crystal, system, theory, remark, energy relative to the same capacitor with a polar film [meV per formula unit], part of the energy relative to the polar capacitor that comes from the two interfaces and the field [J/m²]
Pt(110)/m-ZrO2(001) (P21/c)/Pt(110) capacitor under short-circuit boundary conditions, "film of 8 cation layers held to the polar phase's cell, 2-fold axis a along the polar phase's long axis, face-centred cubic Pt in-plane strained to the film, abrupt, single domain", LDA on r2SCAN+rVV10 geometries, not checked against measurements; the electrode is strained by up to 5.3%; an electrode reconstructed; an electrode reconstructed in the reference capacitor, -15, 0.22
"short-circuit capacitor model of (001) HfO2 in the monoclinic P21/c structure, contacted on both sides by RuO2(100) with O termination", "8 cation planes thick, clamped to the polar phase's lattice, twofold axis a along the polar phase's long axis, rutile RuO2 strained to fit the film, single domain", r2SCAN+rVV10, not checked against measurements; an electrode reconstructed; an interface reacted; an energy is sensitive to spin; an electrode reconstructed in the reference capacitor, 2, 0.41